We ran transition-state theory on optB88-vdW//r2SCAN+rVV10 on the reaction SiMe2(tBu)(NMe2) → SiMe2(tBu)* + NMe2* (with further changes of bonds; SiMe2(tBu)(NMe2) = (tert-butyl)(dimethylamino)dimethylsilane) on amorphous HfO2 with 6.7 OH per nm² (1.19 nm² cell, gas at 10 Pa) (remark: r2SCAN+rVV10 missed its lab check on sticking probabilities; a lower path may exist; one patch of a glass that a learned potential made; other bonds change too; with estimated vibrations) and found that its log₁₀ of the net reaction rate per surface site (s⁻¹) at 150 °C, side reactions ignored is -15.6, its log₁₀ of the net reaction rate per surface site (s⁻¹) at 250 °C, side reactions ignored is -13.4, its log₁₀ of the net reaction rate per surface site (s⁻¹) at 350 °C, side reactions ignored is -11.9 and its log₁₀ of the net reaction rate per surface site (s⁻¹) at 450 °C, side reactions ignored is -10.9.